| formula | case | theory | remark | minimum Mo-Mo bond length between adsorbate and surface [angstrom] | nearest surface Mo distance from adsorbate Br [angstrom] | maximum Mo–Br bond distance in the adsorbate [angstrom] |
|---|---|---|---|---|---|---|
| I-precovered Mo(110) (5.3 I per nm²) with adsorbed MoBr<sub>3</sub> | slab cell with a surface area of 1.12 nm² | rev-vdW-DF2 | the layer rearranges into a higher form than its reference, and a lower one may exist | 2.70 | 2.57 | 2.67 |